DFT results

With DFT (r2SCAN), we obtain for an O vacancy with added F near the interface of SiO2 on the polar faces of GaN (0.7 Å into the amorphous SiO2 from interface 1, the Ga face, (0001), of GaN against SiO2) (remark: one site in one model; shallow levels aren't counted) a stable charge with the Fermi level at the VBM of GaN of 1 e and a stable charge with the Fermi level at the CBM of GaN of 0.00 e. Calculations on V_N defect in the interface region of Al2O3 on GaN(0001) (0.9 Å into GaN from interface 2, N-face GaN (000-1) / Al2O3, mixed 1 Al, 3 Ga coordination) with DFT (r2SCAN) (remark: one site in one model; shallow levels aren't counted) yield a stable charge with the Fermi level at the VBM of GaN of 3 e and a stable charge with the Fermi level at the CBM of GaN of 1 e. With TASK, we obtain for an H interstitial near the interface of fully strained Al0.25Ga0.75N on GaN(0001) (5.2 Å into the Al0.25Ga0.75N from interface 2, the N face, (000-1), of GaN against Al0.25Ga0.75N, bonded to 1 Ga + 1 N at charge +1, bonded to 3 Ga at charge -1) (remark: one site in one model; shallow levels aren't counted) a stable charge with the Fermi level at the VBM of GaN of 1 e and a stable charge with the Fermi level at the CBM of GaN of -1 e. With TASK, we obtain for an N dangling bond (backed by three Ga) with O in place of the N near the interface of Al2SiO5 on GaN(0001) (depth 1.2 Å in the GaN, N-polar (000-1) face against Al2SiO5, interface 2) (remark: one site in one model; shallow levels aren't counted) a stable charge with the Fermi level at the VBM of GaN of 1 e and a stable charge with the Fermi level at the CBM of GaN of 0.00 e. Calculations on an N vacancy near the interface of Si3N4 on the polar faces of GaN (1.2 Å into the amorphous Si3N4 from interface 1, the Ga face, (0001), of GaN against Si3N4, at a site bonded to 1 Ga + 2 Si) with HISS (remark: one site in one model; shallow levels aren't counted) yield a stable charge with the Fermi level at the VBM of GaN of 3 e and a stable charge with the Fermi level at the CBM of GaN of -1 e.